First-principles data

[r2SCAN+rVV10] amorphous SiO2 with 4.1 OH groups per square nanometer, reaction O-SiHCl2* + H2O → O-SiHCl(OH)* + HCl (co-reactant's ligand exchange; following O-H* + SiHCl3 → O-SiHCl2* + HCl; the grafted Si is bonded to one O of the surface), surface cell area 1.45 nm² (remark: not checked against measurements; one patch of a glass that a learned potential made): adsorption energy before reaction (negative if bound) = -0.57 eV, reaction energy (from the separated reactants to the separated products) = -0.26 eV, reaction energy (from the separated reactants to the separated products, at the best site found) = -0.31 eV, reaction energy (from the separated reactants to the adsorbed products, before desorption) = -0.63 eV, desorption energy of the gaseous product = 0.37 eV
[r2SCAN+rVV10 on rescaled r2SCAN geometries] W (Pm-3n), H at a vacancy trap site, the lowest of the inequivalent W sites, H next to 4 W, including the vacancy's formation, H taken from H2 gas (remark: not checked against measurements): solution energy (without zero-point energy) = 3.48 eV, solution energy (with zero-point energy from r2SCAN) = 3.49 eV
[PBE0-D3(BJ)/SMD//B3LYP-D4 with 12 explicit outer waters] the aqueous equilibrium [Sb(C4H4O6)(OH)(H2O)2] ⇌ [Sb(C4H3O6)(OH)(H2O)]⁻ + H2O + H⁺, ligand, in any protonation state: L-tartrate (remark: the same calculation in ωB97M-V/SMD missed its lab check; the method's mean absolute error on like measurements is 2.2 log units): pKa at 25 °C = 2.1
[PBEsol + Boltzmann transport with a constant relaxation time] Sr3Ir4Sn4 (I-43m), r2SCAN structure (remark: the same calculation in r2SCAN missed its lab check on Hall coefficients for a constant mean free path; the mean Hall coefficient's sign depends on the scattering that is assumed): ordinary weak-field Hall coefficient at 295 K (negative if electron-like) = -13.0 ×10⁻¹⁰ m³/C
[r2SCAN+rVV10] non-polar orthorhombic (Pbcn) Hf0.5Zr0.5O2 with Ga on 6.25% of the cation sites and F on 3.12% of the anion sites, stress-free, one quasi-random Hf15Zr15Ga2O62F2 cell: volume per cation site = 36.23 Å³
[HISS] DB_N (back bonds to two Si) near the Si(001)/SiO2 interface (nitrided SiO2), 1.9 Å into the amorphous SiO2 from interface 2, total charge +1, reaction: N-H → bare N + H in a nearby bond (remark: one path at one site in one model; a carrier stays in the bands, so the reacting atoms have another charge; not checked against measurements): forward barrier = 4.29 eV, reverse barrier = 1.04 eV, reaction energy (final less initial state) = 3.24 eV
[DFT-r2SCAN] amorphous InGaZnO_x (In/Ga/Zn molar ratio 5/1/6), In atom (bonded to 6 O at 2.07 to 2.30 Å), defect-free, melt-quenched sample 1 (remark: such values missed their lab check, which had only other elements; a learned potential made the glass): quadrupole coupling C_Q of ¹¹⁵In = 198 MHz, field-gradient asymmetry η = 0.41
[PBE0-D3(BJ)//ωB97X-D3(BJ)] gaseous C3F8, name: octafluoropropane (remark: not checked against measurements; the ion is at best metastable): adiabatic electron affinity (the anion is much stretched) = -0.08 eV, anion vertical detachment energy (the anion is much stretched) = 3.13 eV